formula & symmetry & case & method & remark & result \\
\hline
Hf5ZrCN5 & Cm & uniaxial strain ε = -1.6% along [001] & r²SCAN & - & D(E) averaged from about 0.4 eV below to about 0.4 eV above EF 0.272 states/eV per atom; energy relative to the unstrained structure 3.747 meV per atom; uniaxial stress (+ tensile, − compressive) -6.576 GPa \\
Nb3MoS8 & Cm & -2.4% biaxial strain parallel to (100) & LDA & - & D(E) averaged from about 0.4 eV below to about 0.4 eV above EF 0.507 states/eV per atom \\
ZrTaNbN3 & Amm2 & uniaxial strain ε = +0.75% along [100] & PBEsol & - & D(E) averaged from about 0.4 eV below to about 0.4 eV above EF 0.323 states/eV per atom; energy relative to the unstrained structure 0.918 meV per atom; uniaxial stress (+ tensile, − compressive) 4.006 GPa \\
Si3Sb4 & P63 & - & PBEsol & - & D(E) averaged from about 0.4 eV below to about 0.4 eV above EF 0.197 states/eV per atom; relative total energy (P63/m phase taken as zero) -26.12 meV per atom \\
AlB5N3P3 & Amm2 & - & r2SCAN+D3(BJ) & - & D(E) averaged from about 0.4 eV below to about 0.4 eV above EF 0.279 states/eV per atom \\
KIr4O8 & I4/m & - & PBE & doubtful: the average over energy may be far from the value at the Fermi level itself, and can even change the other way & D(E) averaged from about 0.4 eV below to about 0.4 eV above EF 0.539 states/eV per atom \\
Nb5As6 & P63/mcm & - & r²SCAN & - & D(E) averaged from about 0.4 eV below to about 0.4 eV above EF 0.531 states/eV per atom \\
TiTaNbCo9 & P4mm & - & PBE & - & D(E) averaged from about 0.4 eV below to about 0.4 eV above EF 1.191 states/eV per atom \\
TaW2MoS8 & P3m1 & uniaxial strain ε = +1.5% along [1-100] & r2SCAN+D3(BJ) & - & D(E) averaged from about 0.4 eV below to about 0.4 eV above EF 0.165 states/eV per atom; energy relative to the unstrained structure 2.720 meV per atom; uniaxial stress (+ tensile, − compressive) 3.194 GPa \\
CrTaN2 & P4/mmm & ISPIN = 1 & WC & - & D(E) averaged from about 0.4 eV below to about 0.4 eV above EF 1.017 states/eV per atom \\
ZrTa7C8 & I4/mmm & +1.2% biaxial strain parallel to (001) & PBEsol & doubtful & D(E) averaged from about 0.4 eV below to about 0.4 eV above EF 0.298 states/eV per atom \\
Fe4C & Pm-3m & no spin & PBE & - & D(E) averaged from about 0.4 eV below to about 0.4 eV above EF 2.064 states/eV per atom; energy relative to the ferromagnetically initialized state 313.0 meV per Fe atom \\
VMoSSeTe2 & P3m1 & at 0.5 GPa & LDA & - & D(E) averaged from about 0.4 eV below to about 0.4 eV above EF 0.383 states/eV per atom; DOS spin polarization near EF -19.47 %; largest on-site spin moment 0.700 Bohr magnetons \\
FeSb & P63/mmc & ferromagnetic & PBE & - & D(E) averaged from about 0.4 eV below to about 0.4 eV above EF 0.968 states/eV per atom; DOS spin polarization near EF -41.66 %; largest on-site spin moment 1.376 Bohr magnetons \\
ZrTaNb4N6 & P3m1 & at 5 GPa & LDA & - & D(E) averaged from about 0.4 eV below to about 0.4 eV above EF 0.440 states/eV per atom \\
Sn4Si4C5Ge3 & P3m1 & +2.25% biaxial strain in the (10-10) plane, other dimensions held & rev-vdW-DF2 & - & D(E) averaged from about 0.4 eV below to about 0.4 eV above EF 0.150 states/eV per atom; energy relative to the unstrained structure 8.098 meV per atom; mean in-plane stress σ∥ (positive = tensile) 3.051 GPa \\
TaPt3S6Te2 & P-6m2 & - & PBE+D3(BJ) & - & D(E) averaged from about 0.4 eV below to about 0.4 eV above EF 0.608 states/eV per atom \\
Au4Ag5Sn3 & P3m1 & - & PBEsol & - & D(E) averaged from about 0.4 eV below to about 0.4 eV above EF 0.239 states/eV per atom \\
W2NbMoGe2Si6 & Pm & +2% biaxial strain in the (001) plane & PBE & - & D(E) averaged from about 0.4 eV below to about 0.4 eV above EF 0.239 states/eV per atom \\
Ga3N2As & P3m1 & same cell size and shape as Ga3N2P & PBEsol & - & D(E) averaged from about 0.4 eV below to about 0.4 eV above EF 0.111 states/eV per atom \\
GeWO5 & Amm2 & - & WC & doubtful & D(E) averaged from about 0.4 eV below to about 0.4 eV above EF 0.120 states/eV per atom \\
TiTaC2 & P2/m & +1.5% uniaxial strain along [001] & PBE & - & D(E) averaged from about 0.4 eV below to about 0.4 eV above EF 0.294 states/eV per atom \\
GeBiSbTe4 & C2/m & -0.8% biaxial strain parallel to (001) & PBEsol & doubtful: the average over energy may be far from the value at the Fermi level itself, and can even change the other way & D(E) averaged from about 0.4 eV below to about 0.4 eV above EF 0.437 states/eV per atom \\
Ta4WVC6 & P3m1 & on the lattice of Ta4WZrC6 & PBEsol & - & D(E) averaged from about 0.4 eV below to about 0.4 eV above EF 0.413 states/eV per atom \\